DFT results

AlGaInScS6 in #146 / DFT (PBEsol) (remark: doubtful) / harmonic mean of the directional hole effective masses: 0.451 m₀
YNa2SbO4 in #10 / DFT (PBEsol) (remark: without LO-TO splitting) / highest Γ-point phonon frequency: 475 cm^-1